Crystal; Space group; Functional; Remark; ΔH_f [eV/atom]; measured
beta-Sn3N4; -; r²SCAN; doubtful: it includes the strain energy of another functional's geometry; 0.21; -
Al2La; P6/mmm, no. 191; SCAN; doubtful: it includes the strain energy of another functional's geometry; -0.52; Al2La (Fd-3m): formation enthalpy -150.62 kJ/mol (298 K)